compound, symmetry, case, method, result
ordered ScSe₀.₂S₀.₈, Immm, uniaxial strain ε = -1% along [100], DFT-r2SCAN, longest distance from S to its first shell of neighbours 2.638 Å; mean transverse strain 0.323 %
Pd3 S1, Cmcm, uniaxial strain ε = +1.5% along [100], DFT-r2SCAN, longest distance from S to its first shell of neighbours 2.426 Å; mean transverse strain -0.747 %
C₁₀H₈N₂S₂, P2₁/c, pressure: 4.5 GPa, HSE06+D3, longest distance from S to its first shell of neighbours 1.730 Å; change in volume -18.92 %
alpha-silver antimony disulfide, C2/c, (100) in-plane biaxial strain of +1.2%, DFT-r2SCAN, longest distance from S to its first shell of neighbours 2.636 Å; strain normal to the (100) plane -1.052 %
S4 Sb1 Sr1, P1̄, -, DFT-r2SCAN, longest distance from S to its first shell of neighbours 2.847 Å
O5 Pd1 S2, C2/c, (010) in-plane biaxial strain of +1.2%, rev-vdW-DF2, longest distance from S to its first shell of neighbours 1.700 Å; strain normal to the (010) plane -1.442 %
Co1 S5 U2, C2/c, (001) in-plane biaxial strain of +1.5%, DFT-PBEsol, longest distance from S to its first shell of neighbours 2.732 Å; strain normal to the (001) plane -1.117 %
Rb2SrSn2S4, C2/m, +2% biaxial strain in the (001) plane, DFT-HSE06, longest distance from S to its first shell of neighbours 3.293 Å; strain normal to the (001) plane -0.885 %
Ge4SSe2Te, P2/m, at 6 GPa, DFT-r2SCAN, longest distance from S to its first shell of neighbours 2.713 Å; change in volume -8.152 %
ordered InGaS₀.₅Te₂.₅, Cm, (100) in-plane biaxial strain of +1.5%, DFT-HSE06, longest distance from S to its first shell of neighbours 2.587 Å; strain normal to the (100) plane -0.490 %
Cd1 Hg4 S2 Se4 Zn1, Cm, (100) in-plane biaxial strain of +1.5%, DFT-r2SCAN, longest distance from S to its first shell of neighbours 2.610 Å; strain normal to the (100) plane -1.632 %
Bi2O2S, Pnnm, at 6 GPa, DFT-HSE06, longest distance from S to its first shell of neighbours 3.762 Å; change in volume -7.340 %
C₇H₇NO₂S₄, P2₁/c, pressure: 2 GPa, HSE06+D3, longest distance from S to its first shell of neighbours 1.744 Å; change in volume -10.14 %
dimorphite (tetraarsenic trisulfide), Pnma, pressure: 2 GPa, HSE06+D3, longest distance from S to its first shell of neighbours 2.237 Å; change in volume -16.97 %
S1 Se1 Tl1, P2₁/c, pressure: 6 GPa, rev-vdW-DF2, longest distance from S to its first shell of neighbours 2.571 Å
C8H16N2O8S2, P-1, -1% uniaxial strain along [001], HSE06+D3, longest distance from S to its first shell of neighbours 1.336 Å
Cl1 S1 V1, C2/m, uniaxial strain ε = -1.6% along [010], r2SCAN+D3(BJ), longest distance from S to its first shell of neighbours 2.273 Å; mean transverse strain 0.315 %
Cu2V2Se3S3, Pm, -1.5% uniaxial strain along [001], r2SCAN+D3(BJ), longest distance from S to its first shell of neighbours 2.393 Å; mean transverse strain 0.503 %
wurtz-stannite Cu₂CdSiS₄, -, (010) in-plane biaxial strain of +0.75%, DFT-HSE06, longest distance from S to its first shell of neighbours 2.577 Å; strain normal to the (010) plane -0.669 %
SnGe6Se3S2Te2, Imm2, at 2 GPa, DFT-r2SCAN, longest distance from S to its first shell of neighbours 3.134 Å; change in volume -5.091 %
Ag2CdSnTeS2Se, Cm, +2.4% uniaxial strain along [010], DFT-HSE06, longest distance from S to its first shell of neighbours 2.635 Å; mean transverse strain -0.787 %
Ga1 In1 S3, Cmc2₁, -, r2SCAN+D3(BJ), longest distance from S to its first shell of neighbours 2.676 Å
Mn2 S4 Ti1, Cm, (001) in-plane biaxial strain of -0.8%, DFT-r2SCAN, longest distance from S to its first shell of neighbours 2.640 Å; strain normal to the (001) plane 0.674 %
LaSO, Cmce, -3.6% biaxial strain in the (010) plane, DFT-r2SCAN, longest distance from S to its first shell of neighbours 2.078 Å; strain normal to the (010) plane 2.779 %
S, Cmcm, -, HSE06+D3, longest distance from S to its first shell of neighbours 1.861 Å
C4 N5 S3, P1̄, pressure: 4 GPa, r2SCAN+D3(BJ), longest distance from S to its first shell of neighbours 1.717 Å; change in volume -13.48 %
ordered Zn₀.₂Cd₀.₈S₀.₈Se₀.₂, P1, -, DFT-HSE06, longest distance from S to its first shell of neighbours 2.558 Å
Pb7S5Se2, C2/m, +1.5% biaxial strain in the (001) plane, DFT-HSE06, longest distance from S to its first shell of neighbours 3.047 Å; strain normal to the (001) plane -1.248 %
Pt3 S3 Se2 Te1, Cm, (001) in-plane biaxial strain of +1.6%, DFT-PBEsol, longest distance from S to its first shell of neighbours 2.455 Å; strain normal to the (001) plane -0.142 %
C4H9PO4S, Pc, +2% uniaxial strain along [001], r2SCAN+D3(BJ), longest distance from S to its first shell of neighbours 1.803 Å; mean transverse strain -0.678 %
Ba1 Bi1 Cu1 S3, P2₁/m, uniaxial strain ε = +0.75% along [010], DFT-r2SCAN, longest distance from S to its first shell of neighbours 3.207 Å; mean transverse strain -0.219 %
Hf1 S3 Te3 Zr2, Cm, (001) in-plane biaxial strain of +2.4%, r2SCAN+D3(BJ), longest distance from S to its first shell of neighbours 2.631 Å; strain normal to the (001) plane -1.354 %